| crystal | space group | case | functional | remark | work function [eV] |
|---|---|---|---|---|---|
| Ge2LaNiZn | I-4m2 | (100) surface, 8.3 Å film | HSE06 | - | 3.88 |
| Cu3GeO4 | Pmn21 | (110) surface, 8.3 Å film | PBEsol | doubtful | 5.46 |
| Pt7Rh2 | P-31m | (10-10) surface, 16.5 Å film | PBEsol | - | 5.17 |
| Cu2ZnZr | Fm-3m | (110) surface, 10.8 Å film | PBEsol | - | 4.04 |
| CaSi2Zn2 | I4/mmm | (100) surface, 8.3 Å film | r²SCAN | - | 3.68 |
| As2HfNi | Pnma | (001) surface, 13.0 Å film | r²SCAN | - | 4.85 |
| Ag3CuLa4 | P4/mmm | (110) surface, 5.2 Å film | HSE03 | - | 2.76 |
| PdV | - | slab model of the (001) surface, about 12 Å thick, with Ag for the outermost Pd | r²SCAN | - | 4.23 |
| Si4C | R-3m | (11-20) surface, 7.0 Å film | HSE06 | - | 4.49 |
| GaNb4Sb2 | I4/mcm | (101) surface, 6.7 Å film | HISS | - | 4.10 |
| BaNiSi | Cmce | (001) surface, 15.0 Å film | r²SCAN+rVV10 | - | 3.89 |
| Be2Hf | P6/mmm | (11-20) surface, 5.6 Å film | r²SCAN | - | 4.38 |
| Rh3Sb4Sr2 | Fmmm | (001) surface, 19.9 Å film | PBEsol | - | 3.63 |
| Sc2SbBi | Pbcm | (100) surface, 8.3 Å film | r²SCAN | doubtful | 4.36 |
| Pt2SSe3 | - | Sb atom occupying a Se lattice site (site 5 of 6) in a sheet, 5.56% Sb | PBEsol | doubtful | 5.74 |
| Ir3MgNb2 | P4/mmm | (101) surface, 11.3 Å film | LDA | - | 4.05 |
| Ca4LaSe5 | - | slab model of the (001) surface, about 15 Å thick ({100} on the underlying cubic axes) | HSE06 | - | 2.50 |
| Ag6Au5Ga | - | slab model of the (001) surface, about 12 Å thick ({110} on the underlying tetragonal axes), with Li for the outermost Ag | PBEsol | - | 3.95 |
| RuCuZn2 | Fm-3m | (110) surface, 8.3 Å film | HSE06 | - | 4.54 |
| Ag2AlCu3 | - | slab model of the (001) surface, about 13 Å thick (on the ordered crystal's own axes), with Pt for the outermost Ag | PBEsol | - | 5.08 |
| IrMg5Pd4 | P4/mmm | (101) surface, 9.3 Å film | BEEF-vdW | - | 4.05 |
| WRuNi2 | I-4m2 | (100) surface, 3.7 Å film | r²SCAN | - | 4.85 |
| CoSi4Ti | R-3m | (11-20) surface, 7.2 Å film | r²SCAN | - | 4.65 |
| AgSb2Te4 | R-3m | isolated sheet, 2 layers | PBEsol+D3(BJ) | - | 4.82 |